Calculated properties

1. Ti2MnPt [P4/mmm]: r2SCAN meta-GGA permittivity at 633 nm (ε1) -3.8, permittivity at 633 nm (ε2) 14
2. ScCrRh4Ga2 [P4/mmm]: r2SCAN meta-GGA states at the Fermi level per eV per atom of its element (Sc 3d) 0.088, states at the Fermi level per eV per atom of its element (Cr 3d) 1.28, states at the Fermi level per eV per atom of its element (Rh 4d) 0.51, states at the Fermi level per eV per atom of its element (Ga 4s) 0.005, states at the Fermi level per eV per atom of its element (Ga 4p) 0.10
3. ruthenium zinc silicide Ru<sub>4</sub>ZnSi<sub>3</sub> [P4/mmm]: r2SCAN meta-GGA (remark: metallic, and in good metals electrons carry most of the heat) bulk over shear modulus 2.19, longitudinal sound speed 6.79 km/s, transverse sound speed 3.62 km/s, mean sound speed 4.05 km/s, Debye temperature 519 K, minimum lattice thermal conductivity 1.4 W/(m K)
4. HfO2 [P21212]: r2SCAN meta-GGA mean Bader basin volume (Hf) 9.7 Å³, mean Bader basin volume (O) 11.4 Å³
5. Co3Ru [P-6m2]: r2SCAN meta-GGA field gradient Vzz (Ru) 3.69 ×10²¹ V/m², field gradient's asymmetry (Ru) 0.00, quadrupole coupling size (Ru) 41.1 MHz, highest NQR line (Ru) 12.3 MHz
6. nickel gallium germanide Ni<sub>2</sub>GaGe [P2<sub>1</sub>]: r2SCAN meta-GGA interband ε2 (3 eV) 13, interband ε2 (5 eV) 15
7. Y4Ni3Au [Pmm2]: r2SCAN meta-GGA elastic constant (C11) 102 GPa, elastic constant (C12) 75.0 GPa, elastic constant (C13) 59.8 GPa, elastic constant (C22) 114 GPa, elastic constant (C23) 77.9 GPa, elastic constant (C33) 112 GPa
8. MoZn [P21/m]: r2SCAN meta-GGA mean Bader charge (Mo) 0.14 e, mean Bader charge (Zn) -0.14 e
9. Y5Rh6In [Immm]: r2SCAN meta-GGA interband ε2 (3 eV) 9.9, interband ε2 (5 eV) 11
10. Mg-Ag-In compound Mg<sub>2</sub>AgIn [P4/mmm]: r2SCAN meta-GGA formation energy -0.16 eV per atom
11. nickel gallium americium sulfide NiGaAm<sub>3</sub>S<sub>7</sub> [P6<sub>3</sub>]: r2SCAN meta-GGA field gradient Vzz (Ni) 1.41 ×10²¹ V/m², field gradient's asymmetry (Ni) 0.00, quadrupole coupling size (Ni) 5.54 MHz, highest NQR line (Ni) 2.77 MHz, field gradient Vzz (Ga) 1.02 ×10²¹ V/m², field gradient's asymmetry (Ga) 0.00
12. Sc-Cu-Zn-Al compound ScCu<sub>4</sub>ZnAl<sub>2</sub> [P4/mmm]: r2SCAN meta-GGA bulk modulus 120 GPa